F-modified H-Si(111) (originally one H on each top Si, 2.6 F/nm² in place of H), recoil ejection of SiF from the surface, kick along the outward normal to the group SiF as a whole, which has 3 Si-Si bonds to the surface and whose Si lies 1.62 Å below the highest atom, 1.15 nm² cell at 0 K; r2SCAN molecular dynamics (remark: not checked against measurements); outward kinetic energy left to the SiF once it has escaped (estimated after a recoil of 7.678 eV): 0.04 eV; outward kinetic energy left to the SiF once it has escaped (estimated after a recoil of 8.1 eV): 0.46 eV; outward kinetic energy left to the SiF once it has escaped (estimated after a recoil of 9.081 eV): 1.52 eV
α-cristobalite SiO₂(101) at a coverage of 4.9 F/nm², recoil ejection of SiF from the surface, kick along the outward normal to the group SiF as a whole, which has 3 Si-O bonds to the surface and whose Si lies 1.45 Å below the highest atom, 1.63 nm² cell at 0 K; r2SCAN molecular dynamics (remark: not checked against measurements); outward kinetic energy left to the SiF once it has escaped (estimated after a recoil of 24.24 eV): 1.24 eV; outward kinetic energy left to the SiF once it has escaped (estimated after a recoil of 25.63 eV): 4.16 eV; outward kinetic energy left to the SiF once it has escaped (estimated after a recoil of 28.65 eV): 8.21 eV